Calculations on tetragonal SmNiBN (P4/nmm) with r2SCAN yield an atomic volume of 12.0 Å³ per atom.
With HSE06, we obtain for rhombohedral La3Mg2Sb3O14 (R-3m) a theoretical bandgap of 4.61 eV.